DFT results

| Compound | Symmetry | Functional | Remark | ħ²ω_p² (Drude, E ∥ a) [eV²] | (ħω_p,c)² [eV²] |
|---|---|---|---|---|---|
| NbRh3 | P63/mmc | DFT-r2SCAN | not checked against measurements | 27.8 | 31.9 |
| NiAs-type NiBi | - | RPBE | not checked against measurements | 41.7 | 29.8 |